Calculated properties

monoclinic Ga16HHo4Pd4 (No. 8), ISPIN = 1 / DFT (r2SCAN) / formation enthalpy: -0.55 eV atom⁻¹
Ta5VC6 (C2/m) / DFT (PBEsol) / formation enthalpy: -0.63 eV atom⁻¹
orthorhombic Dy8In4Si7 (No. 38), ISPIN = 1 / DFT (r2SCAN) / formation enthalpy: -0.74 eV atom⁻¹
orthorhombic BeCdTe2 (No. 33) / r2SCAN+rVV10 / formation enthalpy: -0.47 eV atom⁻¹
Ir2ZnSi (P4/mmm) / DFT (r2SCAN) / formation enthalpy: -0.49 eV atom⁻¹
orthorhombic Cu5InLa (No. 58) / DFT (r2SCAN) / formation enthalpy: -0.23 eV atom⁻¹
BaAg2SnS4 (I222) / DFT (r2SCAN) / formation enthalpy: -0.93 eV atom⁻¹
Sr3GaP3 (Cmce) / r2SCAN+rVV10 / formation enthalpy: -1.20 eV atom⁻¹
hexagonal InLu2 (No. 194) / DFT (r2SCAN) / formation enthalpy: -0.41 eV atom⁻¹
monoclinic Cu3Sn4 (No. 12) / r2SCAN+rVV10 / formation enthalpy: 0.05 eV atom⁻¹
orthorhombic K2Se4Zn3 (No. 72) / DFT (r2SCAN) / formation enthalpy: -1.07 eV atom⁻¹
RbPbI3 (Pnma) / r2SCAN+rVV10 / formation enthalpy: -1.15 eV atom⁻¹
triclinic Cu4Mo5O17 (No. 2) / DFT (r2SCAN) / formation enthalpy: -1.72 eV atom⁻¹
KGa3 (I-4m2) / r2SCAN+rVV10 / formation enthalpy: -0.23 eV atom⁻¹
trigonal BaF6Ni2 (No. 162) / r2SCAN+U / formation enthalpy: -2.93 eV atom⁻¹
AgCuHgSnSe4 (I-4) / HSE06+D3 / formation enthalpy: -0.30 eV atom⁻¹
tetragonal PtScSr (No. 129) / r2SCAN+rVV10 / formation enthalpy: -0.86 eV atom⁻¹
monoclinic Ag3O4 (No. 14) / DFT (r2SCAN) / formation enthalpy: -0.09 eV atom⁻¹
τ1-Al3Fe3Si2 / DFT (r2SCAN) / formation enthalpy: -0.18 eV atom⁻¹
Y18Cu6SnSi5S42 (R3) / r2SCANh / formation enthalpy: -1.79 eV atom⁻¹
tetragonal AgAlCd2Te4 (No. 121) / hybrid DFT (HSE06) / formation enthalpy: -0.55 eV atom⁻¹
monoclinic Ga4O7Sr (No. 15) / r2SCAN+rVV10 / formation enthalpy: -2.34 eV atom⁻¹
rhombohedral Ag3Bi2Cs3 (No. 166) / r2SCAN+rVV10 / formation enthalpy: -0.33 eV atom⁻¹
orthorhombic HfIrZr (No. 62) / DFT (r2SCAN) / formation enthalpy: -0.81 eV atom⁻¹